DFT results

crystal, symmetry, functional, CBM effective mass [m_e]
Ga4Al2P5As, Pmm2, GGA-PBEsol, 0.36